HSE06 on r2SCAN+rVV10 geometries run on titanium-doped zinc blende Al0.67Sc0.33N, 12.5% of cation sites, with vacancy compensation on 4.17% of cation sites, 0 GPa, Al24Sc16Ti6N48 quasirandom supercell, single configuration (remark: not checked against measurements) finished: VBM relative to wurtzite, aligned at the anions = 0.21 eV, E_CBM − E_CBM(wurtzite), aligned at the anions = -0.72 eV
HSE06 on r2SCAN+rVV10 geometries run on zinc blende AlN with Mg on 25% of the cation sites and Ta on 12.5% of the cation sites, stress-free, one quasi-random Al30Mg12Ta6N48 cell (remark: not checked against measurements) finished: VBM relative to wurtzite, aligned at the anions = 0.10 eV, E_CBM − E_CBM(wurtzite), aligned at the anions = -0.42 eV
HSE06 on r2SCAN+rVV10 geometries run on NaCl-type GaN with 16.7% Zn and 16.7% Hf substitution on the cation sublattice, 0 GPa, Ga32Zn8Hf8N48 quasirandom supercell, single configuration (remark: not checked against measurements) finished: VBM relative to wurtzite, aligned at the anions = -0.01 eV, E_CBM − E_CBM(wurtzite), aligned at the anions = 0.05 eV
HSE06 on r2SCAN+rVV10 geometries run on Ca-Ta codoped zincblende GaN with 4.17% and 2.08% of the cations replaced, respectively, 0 GPa, Ga45Ca2TaN48 quasirandom supercell, single configuration (remark: not checked against measurements) finished: VBM relative to wurtzite, aligned at the anions = 0.42 eV, E_CBM − E_CBM(wurtzite), aligned at the anions = -0.19 eV
HSE06 on r2SCAN+rVV10 geometries run on rock-salt GaN doped with 45.8 at.% Sc (cation basis), 0 GPa, Ga26Sc22N48 quasirandom supercell, single configuration (remark: not checked against measurements) finished: VBM relative to wurtzite, aligned at the anions = 0.72 eV, E_CBM − E_CBM(wurtzite), aligned at the anions = -0.54 eV
HSE06 on r2SCAN+rVV10 geometries run on rock salt Al0.75Sc0.25N with B on 12.5% of the cation sites, stress-free, one quasi-random Al30Sc12B6N48 cell (remark: not checked against measurements) finished: VBM relative to wurtzite, aligned at the anions = -0.08 eV, E_CBM − E_CBM(wurtzite), aligned at the anions = -0.14 eV
HSE06 on r2SCAN+rVV10 geometries run on layered hexagonal polymorph of Al0.67Sc0.33N (kept unbuckled) with zinc on 12.5% of the metal sites and 4.17% of the nitrogen sites vacant for charge balance, 0 GPa, Al26Sc16Zn6N46 quasirandom supercell, single configuration (remark: not checked against measurements) finished: VBM relative to wurtzite, aligned at the anions = 0.66 eV, E_CBM − E_CBM(wurtzite), aligned at the anions = 0.19 eV
HSE06 on r2SCAN+rVV10 geometries run on zinc-blende-type GaN alloyed with Sc at a cation fraction of 50%, 0 GPa, Ga24Sc24N48 quasirandom supercell, single configuration (remark: not checked against measurements) finished: VBM relative to wurtzite, aligned at the anions = -0.29 eV, E_CBM − E_CBM(wurtzite), aligned at the anions = -0.23 eV
HSE06 on r2SCAN+rVV10 geometries run on NaCl-type AlN with 4.17% Li and 8.33% Ti substitution on the cation sublattice, 0 GPa, Al42Ti4Li2N48 quasirandom supercell, single configuration (remark: not checked against measurements) finished: VBM relative to wurtzite, aligned at the anions = 0.15 eV, E_CBM − E_CBM(wurtzite), aligned at the anions = -1.05 eV
HSE06 on r2SCAN+rVV10 geometries run on layered hexagonal Al0.83Sc0.17N doped with 8.33 cat% Gd, held flat, 0 GPa, Al36Sc8Gd4N48 quasirandom supercell, single configuration (remark: not checked against measurements; 4f levels left out) finished: VBM relative to wurtzite, aligned at the anions = 1.20 eV, E_CBM − E_CBM(wurtzite), aligned at the anions = -0.50 eV
HSE06 on r2SCAN+rVV10 geometries run on rock salt ZnO with uncompensated vacancies on 4.17% of the O sites, stress-free, Zn48O46 cell (remark: not checked against measurements) finished: VBM relative to wurtzite, aligned at the anions = 1.69 eV, E_CBM − E_CBM(wurtzite), aligned at the anions = 0.11 eV
HSE06 on r2SCAN+rVV10 geometries run on layered hexagonal ZnO doped with 50 cat% Ca, held flat, 0 GPa, Zn24Ca24O48 quasirandom supercell, single configuration (remark: not checked against measurements) finished: VBM relative to wurtzite, aligned at the anions = 0.12 eV, E_CBM − E_CBM(wurtzite), aligned at the anions = -0.01 eV
HSE06 on r2SCAN+rVV10 geometries run on zinc blende GaN with Gd on 41.7% of the cation sites, stress-free, one quasi-random Ga28Gd20N48 cell (remark: not checked against measurements; 4f levels left out) finished: VBM relative to wurtzite, aligned at the anions = 0.13 eV, E_CBM − E_CBM(wurtzite), aligned at the anions = -0.04 eV
HSE06 on r2SCAN+rVV10 geometries run on Ti/C co-doped AlN (4.17% Ti on metal sites, 4.17% C on anion sites) constrained to the flat-layered hexagonal geometry, 0 GPa, Al46Ti2C2N46 quasirandom supercell, single configuration (remark: not checked against measurements) finished: VBM relative to wurtzite, aligned at the anions = 1.06 eV, E_CBM − E_CBM(wurtzite), aligned at the anions = -0.28 eV
HSE06 on r2SCAN+rVV10 geometries run on layered hexagonal (held flat) ZnO with uncompensated vacancies on 2.08% of the O sites, stress-free, Zn48O47 cell (remark: not checked against measurements) finished: VBM relative to wurtzite, aligned at the anions = 0.57 eV, E_CBM − E_CBM(wurtzite), aligned at the anions = 0.13 eV
HSE06 on r2SCAN+rVV10 geometries run on Mg-Mo codoped zincblende AlN with 25% and 8.33% of the cations replaced, respectively, 0 GPa, Al32Mg12Mo4N48 quasirandom supercell, single configuration (remark: not checked against measurements) finished: VBM relative to wurtzite, aligned at the anions = -0.41 eV, E_CBM − E_CBM(wurtzite), aligned at the anions = 0.39 eV
HSE06 on r2SCAN+rVV10 geometries run on planar-constrained hexagonal h-AlN with 4.17% of the cations replaced by Mg and 2.08% by Ta, 0 GPa, Al45Mg2TaN48 quasirandom supercell, single configuration (remark: not checked against measurements) finished: VBM relative to wurtzite, aligned at the anions = 1.01 eV, E_CBM − E_CBM(wurtzite), aligned at the anions = -0.01 eV
HSE06 on r2SCAN+rVV10 geometries run on layered hexagonal (held flat) ZnO with Mg on 25% of the cation sites, with the dopants filling adjacent basal planes in turn, stress-free, Zn36Mg12O48 cell (remark: not checked against measurements) finished: VBM relative to wurtzite, aligned at the anions = 0.18 eV, E_CBM − E_CBM(wurtzite), aligned at the anions = 0.07 eV
HSE06 on r2SCAN+rVV10 geometries run on rock-salt GaN doped with 4.17 at.% Gd (cation basis), 0 GPa, Ga46Gd2N48 quasirandom supercell, single configuration (remark: not checked against measurements; 4f levels left out) finished: VBM relative to wurtzite, aligned at the anions = 0.28 eV, E_CBM − E_CBM(wurtzite), aligned at the anions = -1.23 eV
HSE06 on r2SCAN+rVV10 geometries run on rocksalt GaN co-doped with 8.33% Be on the cation sublattice and 8.33% O on the anion sublattice, 0 GPa, Ga44Be4N44O4 quasirandom supercell, single configuration (remark: not checked against measurements) finished: VBM relative to wurtzite, aligned at the anions = 0.25 eV, E_CBM − E_CBM(wurtzite), aligned at the anions = -0.91 eV
HSE06 on r2SCAN+rVV10 geometries run on NaCl-type AlN with 16.7% Be and 16.7% Hf substitution on the cation sublattice, 0 GPa, Al32Be8Hf8N48 quasirandom supercell, single configuration (remark: not checked against measurements) finished: VBM relative to wurtzite, aligned at the anions = 0.24 eV, E_CBM − E_CBM(wurtzite), aligned at the anions = -0.28 eV
HSE06 on r2SCAN+rVV10 geometries run on layered hexagonal GaN doped with 33.3 cat% Er, held flat, 0 GPa, Ga32Er16N48 quasirandom supercell, single configuration (remark: not checked against measurements; 4f levels left out) finished: VBM relative to wurtzite, aligned at the anions = 0.80 eV, E_CBM − E_CBM(wurtzite), aligned at the anions = -0.09 eV
HSE06 on r2SCAN+rVV10 geometries run on rocksalt Al0.75Sc0.25N co-doped with 2.08% Mg on the cation sublattice and 2.08% O on the anion sublattice, 0 GPa, Al35Sc12MgN47O quasirandom supercell, single configuration (remark: not checked against measurements) finished: VBM relative to wurtzite, aligned at the anions = 1.00 eV, E_CBM − E_CBM(wurtzite), aligned at the anions = -0.62 eV
HSE06 on r2SCAN+rVV10 geometries run on rock salt AlN with Ca on 8.33% of the cation sites and V on 4.17% of the cation sites, stress-free, one quasi-random Al42Ca4V2N48 cell (remark: not checked against measurements) finished: VBM relative to wurtzite, aligned at the anions = 0.25 eV, E_CBM − E_CBM(wurtzite), aligned at the anions = -0.48 eV